MoCp(CO)2(NO) adsorbed on Mo(321) precovered with 10.8 H per nm², cell cross-section 1.67 nm^2 | rev-vdW-DF2 (remark: this method missed its lab check on clean surfaces; an adsorbed state may be short-lived) | energy of adsorption (negative = exothermic): -4.78 eV
MeSH adsorbed on bare monoclinic ZrO2(-111), not dissociated, surface concentration 0.75E14 cm-2 | HSE06-D3//r2SCAN+rVV10 (remark: not checked against measurements; at best metastable, as a reacted form is lower in r2SCAN+rVV10) | adsorption energy, defined as E(adsorbate/surface) − E(surface) − E(free adsorbate): -1.12 eV
N2 on the dmpd-covered Ru(0001) surface (1.3 dmpd nm⁻²), 1.59 nm² cell, dmpd: 2,4-dimethylpentadienyl | optB88-vdW//rev-vdW-DF2 (remark: the same calculation in rev-vdW-DF2 missed its lab check on clean surfaces) | energy of adsorption (negative = exothermic): -0.73 eV
Ir(CH2CHCH2)3 on the (211) surface of iridium precovered with 2.2 CH2CHCH2 species per nm², cell cross-section 1.82 nm^2 | r2SCAN+rVV10//rev-vdW-DF2 (remark: the same calculation in rev-vdW-DF2 missed its lab check on clean surfaces) | energy of adsorption (negative = exothermic): -3.33 eV | change in adsorption energy relative to the clean surface (positive = weaker binding): 2.98 eV
C2H4 on hydroxylated wz-ZnO(0001) with 5.6 nm⁻² bridging OH, not dissociated, surface concentration 0.92E14 cm-2 | rev-vdW-DF2//r2SCAN+rVV10 (remark: not checked against measurements; the slab has an unscreened polarization field; a bond of the surface opens) | adsorption energy, defined as E(adsorbate/surface) − E(surface) − E(free adsorbate): -0.67 eV
AlH(CH3)2 adsorbed on Al/Ir-terminated IrAl(110) precovered with 2.9 CH2CHCH2 per nm², 1.02 nm² cell | optB88-vdW//rev-vdW-DF2 (remark: the same calculation in rev-vdW-DF2 missed its lab check on clean surfaces) | energy of adsorption (negative = exothermic): -2.81 eV
HCl* on SiCl-precovered Ni-terminated δ-Ni2Si(100) (cell axes ordered b < a < c, 3.8 SiCl per nm²), cell cross-section 1.05 nm^2 | optB88-vdW//rev-vdW-DF2 (remark: the same calculation in rev-vdW-DF2 missed its lab check on clean surfaces) | energy of adsorption (negative = exothermic): -0.73 eV
hexafluorobutadiene adsorbed on bare hexagonal La2O3(0001), not dissociated, surface concentration 0.83E14 cm-2 | rev-vdW-DF2//r2SCAN+rVV10 (remark: not checked against measurements; at best metastable, as a reacted form is lower in r2SCAN+rVV10) | adsorption energy, defined as E(adsorbate/surface) − E(surface) − E(free adsorbate): -1.54 eV
O-precovered Rh(111) (7.9 O per nm²) with adsorbed Rh(CH2CHCH2)(CO)2, cell cross-section 1.01 nm^2 | optB88-vdW//rev-vdW-DF2 (remark: the same calculation in rev-vdW-DF2 missed its lab check on clean surfaces; the layer rearranges into a higher form than its reference, and a lower one may exist; the search may have missed a lower arrangement of the layer) | energy of adsorption (negative = exothermic): -2.07 eV | change in adsorption energy relative to the clean surface (positive = weaker binding): 1.18 eV
adsorbed F2 on rutile TiO2(110) after chlorination to 2.6 terminal plus 2.6 bridging Cl per nm², not dissociated, surface concentration 0.87E14 cm-2 | RPBE-D3//r2SCAN+rVV10 (remark: not checked against measurements; depends on the slab's thickness; at best metastable, as a reacted form is lower in r2SCAN+rVV10) | adsorption energy, defined as E(adsorbate/surface) − E(surface) − E(free adsorbate): -0.10 eV
CH4 on an unpassivated rutile GeO2(110) surface, not dissociated, surface concentration 0.93E14 cm-2 | HSE06-D3//r2SCAN+rVV10 (remark: depends on the slab's thickness) | adsorption energy, defined as E(adsorbate/surface) − E(surface) − E(free adsorbate): -0.30 eV
SiH2I2 adsorbed on Si-terminated CoSi2(111) precovered with 3.4 acac per nm², 1.49 nm² cell, acac: acetylacetonate | r2SCAN+rVV10//rev-vdW-DF2 (remark: the same calculation in rev-vdW-DF2 missed its lab check on clean surfaces; the surface itself rearranges; the layer rearranges into a lower form than its reference; the layer has a lower arrangement that the search missed) | energy of adsorption (negative = exothermic): -0.36 eV
dicobalt hexacarbonyl tert-butylacetylene adsorbed on GaN(0001), with OH on three in four of the top Ga atoms and H2O on the rest, not dissociated, surface concentration 0.95E14 cm-2 | RPBE-D3//r2SCAN+rVV10 (remark: not checked against measurements; the slab has an unscreened polarization field; the surface is metastable, as it has a lower form) | adsorption energy, defined as E(adsorbate/surface) − E(surface) − E(free adsorbate): -0.82 eV
GeCl4/monoclinic HfO2(-111) adsorption system, bare surface, not dissociated, surface concentration 0.76E14 cm-2 | rev-vdW-DF2//r2SCAN+rVV10 (remark: not checked against measurements; at best metastable, as a reacted form is lower in r2SCAN+rVV10) | adsorption energy, defined as E(adsorbate/surface) − E(surface) − E(free adsorbate): -1.44 eV
CH3 adsorbed on the mixed aluminum/cobalt-terminated (110) face of CoAl already covered with 6.6 CO species per square nanometer, cell cross-section 0.91 nm^2 | r2SCAN+rVV10//rev-vdW-DF2 (remark: the same calculation in rev-vdW-DF2 missed its lab check on clean surfaces; the slab's lower magnetic state isn't used) | energy of adsorption (negative = exothermic): -2.05 eV | change in adsorption energy relative to the clean surface (positive = weaker binding): 0.27 eV
MoH2Cp2 adsorbed on Mo/Si-terminated tetragonal MoSi2(110) | optB88-vdW//rev-vdW-DF2 (remark: the same calculation in rev-vdW-DF2 missed its lab check) | energy of adsorption (negative = exothermic): -2.83 eV | reaction energy of formation from solid molybdenum, gaseous CH4 and gaseous H2: 8.95 eV
CHF3 adsorbate on bixbyite In2O3(111) bearing 3.4 bridging F per nm² from fluorination, not dissociated, surface concentration 0.56E14 cm-2 | rev-vdW-DF2//r2SCAN+rVV10 (remark: not checked against measurements) | adsorption energy, defined as E(adsorbate/surface) − E(surface) − E(free adsorbate): -0.39 eV
PtF4 adsorbed on the Pt (111) facet | optB88-vdW//rev-vdW-DF2 (remark: the same calculation in rev-vdW-DF2 missed its lab check) | energy of adsorption (negative = exothermic): -2.87 eV | reaction energy of formation from solid platinum, gaseous HF and gaseous H2: 2.67 eV
SiH3(NMe2) adsorbed on GaAs(110), with one OH on each top Ga and one H on each top As, not dissociated, surface concentration 0.74E14 cm-2 | HSE06-D3//r2SCAN+rVV10 (remark: not checked against measurements; the surface is metastable, as it has a lower form; a bond of the surface opens) | adsorption energy, defined as E(adsorbate/surface) − E(surface) − E(free adsorbate): -0.72 eV
CH3C(CH2)OH adsorbed on the W (110) facet | RPBE//rev-vdW-DF2 (remark: the same calculation in rev-vdW-DF2 missed its lab check) | energy of adsorption (negative = exothermic): -0.86 eV | reaction energy to form it from the gases CH4, H2O and H2: 2.86 eV
GeH4 on 1L h-BN, free-standing, not dissociated, surface concentration 0.74E14 cm-2 | rev-vdW-DF2//r2SCAN+rVV10 (remark: not checked against measurements) | adsorption energy, defined as E(adsorbate/surface) − E(surface) − E(free adsorbate): -0.19 eV
adsorbed AlH(CH3)2 on the Al/Cu-terminated (001) facet of the η2 phase of CuAl (lattice parameters a > c > b) | r2SCAN+rVV10//rev-vdW-DF2 (remark: the same calculation in rev-vdW-DF2 missed its lab check) | energy of adsorption (negative = exothermic): -2.03 eV | reaction energy of formation from solid aluminum, gaseous CH4 and gaseous H2: -0.08 eV
Al(CH3)3 adsorbed on the mixed aluminum/rhodium-terminated (110) face of RhAl already covered with 7.9 CH3 species per square nanometer, cell cross-section 1.01 nm^2 | optB88-vdW//rev-vdW-DF2 (remark: the same calculation in rev-vdW-DF2 missed its lab check on clean surfaces; an adsorbed state may be short-lived) | energy of adsorption (negative = exothermic): -0.66 eV
CH3 adsorbed on Al-terminated θ-CuAl2(001) precovered with 6.8 I per nm², 1.46 nm² cell | optB88-vdW//rev-vdW-DF2 (remark: the same calculation in rev-vdW-DF2 missed its lab check on clean surfaces; the surface itself rearranges) | energy of adsorption (negative = exothermic): -1.52 eV | change in adsorption energy relative to the clean surface (positive = weaker binding): 0.78 eV
SiH2I2(ads) on C54-TiSi2(111) (Si-term., 8.8 Br/nm² preadsorbed), cell cross-section 1.36 nm^2 | rev-vdW-DF2 (remark: this method missed its lab check on clean surfaces; the surface itself rearranges; the layer rearranges into a lower form than its reference; the layer has a lower arrangement that the search missed; the search may have missed a lower arrangement of the layer; may include a further rebuilding of the surface; the layer is metastable) | energy of adsorption (negative = exothermic): -0.42 eV
ZrCl4 adsorbed on fluorinated α-Al2O3(1-102), with 8.2 terminal F and 8.2 bridging F per nm², coverage 0.82 per nm², intact | r2SCAN+rVV10 in VASP (remark: not checked against measurements; partly dissociated, with a bond stretched by over 18%; the surface is metastable, as it has a lower form; a bond of the surface opens) | adsorption energy, defined as E(adsorbate/surface) − E(surface) − E(free adsorbate): -1.96 eV
SiH3CH3 adsorbed on the mixed nickel/silicon-terminated (111) face of NiSi already covered with 8.6 CO species per square nanometer, cell cross-section 1.16 nm^2 | r2SCAN+rVV10//rev-vdW-DF2 (remark: the same calculation in rev-vdW-DF2 missed its lab check on clean surfaces; the surface itself rearranges) | energy of adsorption (negative = exothermic): -0.37 eV | change in adsorption energy relative to the clean surface (positive = weaker binding): 0.05 eV
Ni(CO)4 adsorbed on Al/Ni-terminated NiAl(110) precovered with 4.3 C2H5 per nm², 0.94 nm² cell | rev-vdW-DF2 (remark: this method missed its lab check on clean surfaces; the layer rearranges into a higher form than its reference, and a lower one may exist) | energy of adsorption (negative = exothermic): -1.11 eV | change in adsorption energy relative to the clean surface (positive = weaker binding): 0.62 eV
cyclic surface species cyclo[C(CH3)CH2CH2CH2CH] on the mixed hafnium/nitrogen-terminated HfN(100) face | optB88-vdW//rev-vdW-DF2 (remark: the same calculation in rev-vdW-DF2 missed its lab check) | energy of adsorption (negative = exothermic): -1.25 eV | E_form using CH4 gas and H2 gas as references: 4.00 eV
MoO2Cl2 adsorbed on clean tetragonal W2N(001) (β-Mo2N type), not dissociated, surface concentration 0.68E14 cm-2 | vdW-DF2 (remark: the same calculation in r2SCAN+rVV10 missed its lab check; the surface is metastable, as it has a lower form) | adsorption energy, defined as E(adsorbate/surface) − E(surface) − E(free adsorbate): -5.32 eV
WCl5 on alpha-cristobalite SiO2(101) bearing 4.9 surface F per nm², not dissociated, surface concentration 0.61E14 cm-2 | ωB97M-V//r2SCAN+rVV10 (remark: not checked against measurements) | adsorption energy, defined as E(adsorbate/surface) − E(surface) − E(free adsorbate): -0.51 eV
fluorine adatom on Si-terminated Mo3Si(110) bearing 8.9 preadsorbed fluorine atoms per square nanometre, cell cross-section 1.35 nm^2 | r2SCAN+rVV10//rev-vdW-DF2 (remark: the same calculation in rev-vdW-DF2 missed its lab check on clean surfaces; the surface itself rearranges) | energy of adsorption (negative = exothermic): -4.84 eV | change in adsorption energy relative to the clean surface (positive = weaker binding): 0.07 eV